Relaxed structures from a DFT study of Te on P's site next to a vacancy of P in GaP (F-43m)

They can include metastable forms, forms that only their symmetry keeps from distorting, and reference structures, such as a clean host or a free molecule. Many lattices were held, and may come from another functional. Learned potentials proposed many of the starting structures, and made any amorphous part.

A supercell with the defect (108 Ga, 106 P and 1 Te atoms), relaxed in r2SCAN:
215
Lattice="0 0 16.3558 0 16.3559 0 -16.3559 0 0" pbc="T T T"
Ga -16.354 0.01 0.003
Ga -5.474 0.024 -0.001
Ga -13.603 2.701 0.001
Ga -8.183 2.744 0.003
Ga -2.718 2.718 0.008
Ga -10.919 5.472 0.004
Ga -5.408 5.453 0.007
Ga -13.691 8.195 0.011
Ga -8.18 8.192 0.007
Ga -10.923 10.9 0.012
Ga -13.65 13.63 0.006
Ga -8.194 13.637 0.006
Ga -10.9 16.348 0.004
Ga -5.536 11.03 0.115
Ga -0.377 10.972 0.35
Ga -2.056 7.915 0.671
P -14.981 1.361 1.367
P -9.533 1.361 1.363
P -4.096 1.365 1.365
P -12.246 4.071 1.362
P -6.803 4.102 1.366
P -1.354 4.071 1.372
P -14.96 6.73 1.35
P -9.541 6.825 1.365
P -4.033 6.775 1.41
P -12.294 9.539 1.366
P -6.813 9.534 1.394
P -15.032 12.297 1.378
P -9.545 12.257 1.366
P -4.068 12.344 1.366
P -12.271 14.988 1.367
P -6.82 14.998 1.36
P -1.362 15.011 1.363
Ga -2.375 10.971 2.348
Ga -0.208 8.001 2.518
Ga -13.609 0.015 2.733
Ga -2.723 0.009 2.728
Ga -16.348 2.715 2.734
Ga -10.881 2.73 2.731
Ga -5.471 2.708 2.731
Ga -13.607 5.414 2.738
Ga -8.158 5.476 2.726
Ga -10.917 8.184 2.722
Ga -5.366 8.199 2.734
Ga -13.696 10.887 2.71
Ga -8.186 10.899 2.741
Ga -10.924 13.608 2.727
Ga -5.446 13.661 2.743
Ga -8.19 16.342 2.729
Ga -2.756 5.363 2.793
Ga -16.323 13.689 2.759
P -15.156 9.472 3.925
P -3.885 9.614 3.898
P -1.348 12.297 4.049
P -12.243 1.37 4.097
P -6.835 1.35 4.095
P -1.359 1.361 4.101
P -4.12 4.028 4.133
P -14.98 4.066 4.102
P -9.527 4.111 4.089
P -1.375 6.729 4.123
P -12.275 6.814 4.082
P -6.78 6.843 4.078
P -9.551 9.537 4.094
P -12.303 12.239 4.077
P -6.795 12.261 4.077
P -14.967 15.035 4.115
P -9.549 14.967 4.088
P -4.088 15.016 4.101
Ga -5.34 10.891 5.343
Ga -13.722 8.178 5.36
Ga -8.161 8.186 5.444
Ga -2.715 8.195 5.392
Ga -10.928 10.895 5.444
Ga -0.016 10.887 5.385
Ga -8.174 13.61 5.448
Ga -2.72 13.63 5.431
Ga -16.349 0.015 5.472
Ga -5.46 0.003 5.462
Ga -13.616 2.718 5.466
Ga -8.182 2.732 5.454
Ga -2.725 2.7 5.48
Ga -16.343 5.414 5.476
Ga -10.902 5.466 5.454
Ga -5.454 5.457 5.455
Ga -13.631 13.623 5.451
Ga -10.898 16.344 5.455
P -4.095 1.349 6.834
P -14.984 1.37 6.839
P -9.541 1.361 6.815
P -12.26 4.099 6.822
P -6.819 4.095 6.818
P -1.364 4.071 6.836
P -14.999 6.814 6.807
P -9.533 6.829 6.811
P -4.078 6.838 6.785
P -12.322 9.521 6.76
P -1.36 9.539 6.788
P -6.759 9.559 6.757
P -15.005 12.239 6.779
P -9.55 12.252 6.805
P -4.073 12.261 6.791
P -12.264 14.981 6.817
P -6.822 14.982 6.814
P -1.358 14.988 6.811
Ga -10.933 8.184 8.149
Ga -8.161 10.895 8.146
Ga -16.35 2.73 8.201
Ga -10.903 2.726 8.179
Ga -5.454 2.729 8.178
Ga -13.627 5.466 8.18
Ga -8.182 5.458 8.179
Ga -2.722 5.472 8.162
Ga -5.446 8.183 8.155
Ga -0.004 8.183 8.165
Ga -13.638 10.895 8.154
Ga -2.714 10.9 8.159
Ga -10.903 13.618 8.178
Ga -5.45 13.614 8.161
Ga 0.002 13.608 8.157
Ga -13.627 16.344 8.184
Ga -2.722 16.347 8.182
Ga -8.179 16.352 8.176
P -12.267 1.362 9.541
P -6.818 1.364 9.538
P -1.362 1.361 9.548
P -9.541 4.093 9.541
P -4.084 4.1 9.524
P -12.271 6.829 9.549
P -6.811 6.827 9.532
P -1.361 6.825 9.541
P -14.987 9.537 9.53
P -9.559 9.546 9.522
P -4.083 9.541 9.529
P -12.276 12.252 9.532
P -6.817 12.257 9.532
P -1.36 12.258 9.536
P -14.994 14.967 9.533
P -9.544 14.988 9.538
P -4.094 14.984 9.53
P -14.993 4.111 9.555
Ga -5.454 -0.001 10.895
Ga -13.628 2.732 10.9
Ga -8.18 2.726 10.902
Ga -2.723 2.744 10.899
Ga -5.452 5.448 10.888
Ga -10.903 5.458 10.9
Ga 0 5.476 10.923
Ga -13.638 8.186 10.921
Ga -8.192 8.18 10.889
Ga -2.719 8.193 10.901
Ga -16.341 10.9 10.895
Ga -10.935 10.895 10.921
Ga -5.446 10.898 10.89
Ga -13.633 13.61 10.908
Ga -8.185 13.622 10.897
Ga -2.72 13.638 10.888
Ga -16.353 16.342 10.891
Ga -10.906 16.353 10.902
P -14.987 1.35 12.247
P -4.095 1.379 12.247
P -4.101 12.286 12.249
P -9.544 1.364 12.264
P -12.263 4.096 12.263
P -6.82 4.098 12.262
P -1.36 4.102 12.279
P -15.004 6.843 12.301
P -9.549 6.828 12.271
P -4.065 6.791 12.255
P -6.815 9.545 12.266
P -1.331 9.535 12.268
P -12.325 9.56 12.323
P -15.004 12.261 12.287
P -9.55 12.257 12.264
P -12.268 14.982 12.26
P -6.825 14.994 12.257
P -1.366 14.998 12.262
Ga -2.61 11.031 13.545
Ga -13.62 0.003 13.622
Ga -8.187 -0.001 13.628
Ga -2.727 0.024 13.607
Ga -16.35 2.708 13.611
Ga -10.904 2.729 13.628
Ga -5.46 2.728 13.622
Ga -8.194 5.448 13.63
Ga -13.627 5.457 13.628
Ga -5.518 8.071 13.564
Ga -10.927 8.183 13.635
Ga -8.192 10.898 13.636
Ga -10.921 13.614 13.632
Ga -5.456 13.649 13.626
Ga -16.338 13.662 13.635
Ga -2.719 5.453 13.673
Ga -16.348 8.2 13.715
Ga -13.739 10.891 13.741
P -12.248 1.349 14.987
P -6.834 1.379 14.987
P -1.36 1.365 14.986
P -14.949 4.029 14.962
P -9.557 4.1 14.997
P -4.087 4.072 14.995
P -12.297 6.838 15.004
P -6.827 6.791 15.016
P -1.317 6.776 15.049
P -9.552 9.541 14.999
P -12.29 12.261 15.009
P -6.832 12.285 14.98
P -1.359 12.344 15.013
P -14.98 15.016 14.994
P -9.551 14.985 14.988
P -4.119 15.051 14.963
Te -3.88 9.427 15.2
P -15.184 9.615 15.196
Ga -16.291 5.364 16.325
Ga -2.765 13.709 16.317
